thallium scandium selenide TlScSe₂ (space group P3̄m1, #164)
functional: r2SCAN+rVV10
cell volume per atom: 25.9 Å³ per atom